First-principles data

Formula  System  Method  Remark  Mass-weighted lattice relaxation ΔQ between the +1 and 0 charge states [amu^½ Å]  max. atomic displacement, +1/0 [Å]
AlN  O at the N position (O$_{\mathrm{N}}$), M$_{tot}$ = 0 μ_B at q = +1, M$_{tot}$ = 1 μ_B at q = 0  DFT-r2SCAN  one charge is never the lowest (negative U)  1.96  0.23